Calculated properties

interstitial O near the interface of SiO2 on the polar faces of GaN, 6.2 Å into the amorphous SiO2 from interface 1, the Ga face, (0001), of GaN against SiO2, bonded to 1 O + 1 Si at charge +1, bonded to 1 Ga + 1 Si at charge -2 | HSE06 (remark: one site in one model; shallow levels aren't counted; its depth differs with its charge) | thermodynamically stable charge state for E_F at the GaN valence band maximum 1 e | stable charge state at the CBM of GaN -2 e
an O vacancy with added 2 H near the interface of Al2O3 on GaN(0001), 2.7 Å into the amorphous Al2O3 from interface 1, the Ga face, (0001), of GaN against Al2O3 | HISS (remark: one site in one model; shallow levels aren't counted; the passivant doesn't stay bonded at the defect; includes a wider rearrangement of the stack) | thermodynamically stable charge state for E_F at the GaN valence band maximum 4 e | stable charge state at the CBM of GaN 0.00 e
H interstitial near the Al2SiO5/GaN(0001) interface, depth 3.9 Å in GaN from interface 1 between Ga-face (0001) GaN and Al2SiO5, coordinated by 1 N at q = +1, by 3 Ga at q = -1 | HSE06 (remark: one site in one model; shallow levels aren't counted; its depth differs with its charge) | thermodynamically stable charge state for E_F at the GaN valence band maximum 1 e | stable charge state at the CBM of GaN -1 e